Computed values

AlIr3V2 (space group P4/mmm) was studied in r2SCAN+SOC, where its density of states within about 0.4 eV of the Fermi level equals 0.752 states/eV per atom.
BaPt2In (space group P63/mmc) was studied in r2SCAN meta-GGA, where its lattice constant a equals 4.656 Å, its lattice constant c equals 11.07 Å, its density equals 10.26 g/cm³, its mean distance to the nearest neighbour equals 2.851 Å and its shortest distance between two atoms equals 2.727 Å.